Simulation summary

DFT-PBEsol predicts that delafossite AgInO2 [R-3m] (-3% uniaxial strain along [11-20]) has an E(ε) − E(0) of 5.668 meV per atom and a uniaxial stress σ (positive in tension) of -4.190 GPa. CHGNet 0.3.0+D3(BJ) (machine-learned potential) gives rhombohedral Zn2SnSiO6 [#146] (+3.6% biaxial strain in the (11-20) plane) an E(ε) − E(0) of 20.03 meV per atom and an average in-plane normal stress (+ tensile, − compressive) of 8.737 GPa. HSEsol+SOC predicts that PbSnSSe [P2/m] (+1.6% biaxial strain in the (010) plane) has an E(ε) − E(0) of 6.422 meV per atom and an average in-plane normal stress (+ tensile, − compressive) of 1.611 GPa. PET-OMat-S (machine-learned potential) predicts that tetragonal Cu2CdTiS4 [#121] (-1.5% uniaxial strain along [100]) has an E(ε) − E(0) of 0.480 meV per atom and a uniaxial stress σ (positive in tension) of -0.505 GPa. GFN1-xTB (tight binding) gives SnGe3 [P-4m2] (+1% biaxial strain in the (001) plane) an E(ε) − E(0) of 1.419 meV per atom and an average in-plane normal stress (+ tensile, − compressive) of 0.835 GPa. r²SCAN+D4 gives monoclinic In2O3 [#12] (+3% uniaxial strain along [100]) an E(ε) − E(0) of 2.818 meV per atom and a uniaxial stress σ (positive in tension) of 1.340 GPa. DFT (r2SCAN) gives CaF2 [Fm-3m] (-1.5% uniaxial strain along [111]) an E(ε) − E(0) of 1.097 meV per atom and a uniaxial stress σ (positive in tension) of -1.499 GPa. optB88-vdW predicts that tetragonal Sc3Pd2Ni [#123] (-2% uniaxial strain along [110]) (remark: doubtful) has an E(ε) − E(0) of 2.185 meV per atom.